r²SCAN+rVV10 run on BaY2S4 (#62) finished: magnetic moment = 0.00 μ_B/atom
hybrid DFT (HSE06) run on Ca2Ge3O8 (#12) finished: calculated bandgap energy = 5.06 eV
DFT (r2SCAN) run on BiRhTeO6 (#163) finished: ρ = 7.52 g/cm³, energy relative to competing phases = -20 meV per atom, cohesive energy of the solid = 4.16 eV atom⁻¹
DFT (r2SCAN) run on MgPd3TlSb (#156), (11-20) facet finished: adsorption energy of intact H2O (r²SCAN) = -0.85 eV